Task: estimate the WC result for trigonal Na2Ba6PN [P-3m1].
Answer: DOS near E_F (about ±0.4 eV) 0.982 states/eV per atom

Q: What does HSE06 give for a N_C center in rhombohedral Ni3InC [R-3m] (1 in every 7 substituted)?
A: The DOS near E_F (about ±0.4 eV) is 0.300 states/eV per atom.

Task: estimate the LDA result for monoclinic ZrTiTa3Si4 [P2_1].
Answer: DOS near E_F (about ±0.4 eV) 0.410 states/eV per atom

Q: What does WC give for orthorhombic Ti5Al [Cmmm]?
A: The DOS near E_F (about ±0.4 eV) is 1.312 states/eV per atom.

Task: estimate the rev-vdW-DF2 result for rhombohedral YPt2Al [R-3m].
Answer: DOS near E_F (about ±0.4 eV) 0.472 states/eV per atom

Q: What does rev-vdW-DF2 give for SrTi4O8 [R-3m]?
A: The DOS near E_F (about ±0.4 eV) is 0.600 states/eV per atom.

Q: What does BLYP give for a Bi_Se center (next to 3 In and 1 Mg) in rhombohedral MgMnIn4Se8 [R3m] (1 in every 16 substituted) (remark: not the ground state)?
A: The DOS near E_F (about ±0.4 eV) is 0.245 states/eV per atom, the spin polarisation of the electronic states near the Fermi level is 46.48 %, the net spin magnetisation per cell is 9.185 μ_B and the largest local spin magnetic moment μ_spin is 4.172 μ_B.

Task: estimate the BEEF-vdW result for a neutral Pd vacancy (site 1 of 3) in CaPd6Cu6 [C2/m] (26-atom cell).
Answer: DOS near E_F (about ±0.4 eV) 0.350 states/eV per atom

Q: What does r2SCAN give for a Be_Cu center in B2 PdCu (1 in every 16 substituted)?
A: The DOS near E_F (about ±0.4 eV) is 0.755 states/eV per atom.

Q: What does LDA give for Al substituting for Ga in Ti3MoGa2 [P4/mmm] (1 in 8)?
A: The DOS near E_F (about ±0.4 eV) is 0.729 states/eV per atom.

Task: estimate the BEEF-vdW result for a Bi_Ag center in rhombohedral Pd2AgCuIn [R3m] (1 in every 7 substituted).
Answer: DOS near E_F (about ±0.4 eV) 0.480 states/eV per atom

Task: estimate the r2SCAN result for Ba2YPd3Sb4 [C222].
Answer: DOS near E_F (about ±0.4 eV) 0.362 states/eV per atom

Q: What does PBEsol give for Cu2Si [P-62m]?
A: The DOS near E_F (about ±0.4 eV) is 0.263 states/eV per atom.

Q: What does MS0 give for hexagonal Zr5TiN6 [P-6]?
A: The DOS near E_F (about ±0.4 eV) is 0.521 states/eV per atom and the ΔE_mix vs. P-62m TiN and P-62m ZrN is 24.70 meV per atom.

Q: What does PBEsol give for orthorhombic Nb14PtSn [Cmmm]?
A: The DOS near E_F (about ±0.4 eV) is 0.976 states/eV per atom.

Q: What does rMS-RPBEl give for monoclinic ZrTe3 [P2_1/m]?
A: The DOS near E_F (about ±0.4 eV) is 0.291 states/eV per atom.

Task: estimate the PBEsol result for cubic Ag7Cu [Fm-3m].
Answer: DOS near E_F (about ±0.4 eV) 0.274 states/eV per atom

Task: estimate the PBEsol result for an Ag_Cu center in tetragonal MgMnCu2S4 [I-42m] (1 in every 8 substituted).
Answer: DOS near E_F (about ±0.4 eV) 0.365 states/eV per atom, spin polarisation of the electronic states near the Fermi level 87.05 %, net spin magnetisation per cell 12 μ_B and largest local spin magnetic moment μ_spin 2.914 μ_B

Q: What does HSE06 give for tetragonal Mg4Ag3Ga [P4/mmm]?
A: The DOS near E_F (about ±0.4 eV) is 0.274 states/eV per atom.

Task: estimate the r2SCAN result for Ga substituting for Al (13-fold site) in Ti6Pt7Al16 [Fm-3m] (1 in 16).
Answer: DOS near E_F (about ±0.4 eV) 0.290 states/eV per atom

Q: What does PBEsol give for Au substituting for Rh (site 2 of 3) in La2Rh4NiAs3 [C222] (1 in 12) (remark: doubtful: it relaxed to a cell whose proportions differ from the given one's by over 8%)?
A: The DOS near E_F (about ±0.4 eV) is 0.810 states/eV per atom, the spin polarisation of the electronic states near the Fermi level is -6.68 %, the net spin magnetisation per cell is 1.403 μ_B and the largest local spin magnetic moment μ_spin is 0.313 μ_B.

Q: What does HSEsol give for Zr2Co2Al [P4/mbm]?
A: The DOS near E_F (about ±0.4 eV) is 0.592 states/eV per atom.

Q: What does rev-vdW-DF2 give for a Fe_Pd center (site 1 of 4) in keithconnite (Pd20Te7) (1 in every 20 substituted)?
A: The DOS near E_F (about ±0.4 eV) is 0.509 states/eV per atom, the spin polarisation of the electronic states near the Fermi level is -14.71 %, the net spin magnetisation per cell is 3.164 μ_B and the largest local spin magnetic moment μ_spin is 2.858 μ_B.

Q: What does PBEsol give for tetragonal Mg3Sc4Hf [P4/mmm]?
A: The DOS near E_F (about ±0.4 eV) is 1.140 states/eV per atom.